DFT results

When electrons in SnS2 (Fd-3m) is calculated with HSE06 with spin–orbit coupling, the thermoelectric power at 600 K and a carrier density of 1e+18 cm⁻³ is -574 μV/K, the thermoelectric power at 600 K and a carrier density of 1e+19 cm⁻³ is -377 μV/K, the thermoelectric power at 600 K and a carrier density of 1e+20 cm⁻³ is -189 μV/K and the thermoelectric power at 600 K and a carrier density of 1e+21 cm⁻³ is -57 μV/K.
When NiO₁₀U₃ (P1̄, No. 2) is calculated with r2SCAN+U, the upper limit of the phonon spectrum is 901 1/cm, the highest long-wavelength LO phonon frequency ω_LO is 901 1/cm, the phonon band center is 323 1/cm, the Debye temperature Θ_D based on the mean phonon frequency ⟨ω⟩ is 619 K, the largest phonon DOS gap is 0 1/cm and the vibrational zero-point energy is 60.0 meV per atom.
We ran r2SCAN with spin–orbit coupling on half-Heusler AlGeLi (remark: The undoped crystal's own electrons and holes change the coefficient by 10 μV/K or more up to 10¹⁸ per cm³ at 300 K, up to 10¹⁹ at 600 K and up to 10²⁰ at 900 K, and the second set's often at heavier doping and lower temperature too. Those values hang on the gap, and on giving electrons and holes the same relaxation time. r2SCAN usually makes a gap too narrow. HSE06 gives these bands a gap of 0.35 eV) and found that its intrinsic σ/τ at room temperature is 0.026 ×10¹⁸ per Ω m s, its intrinsic σ/τ at 600 K is 0.73 ×10¹⁸ per Ω m s and its intrinsic σ/τ at 900 K is 2.9 ×10¹⁸ per Ω m s.
We ran r2SCAN+U on F₆NiSc (R3̄, No. 148) (T = 300 K) and found that its lattice thermal conductivity κ_L in the a direction is 5.0 W m⁻¹ K⁻¹, its LTC along the b-axis is 5.0 W m⁻¹ K⁻¹ and its lattice thermal conductivity along the c axis is 7.1 W m⁻¹ K⁻¹.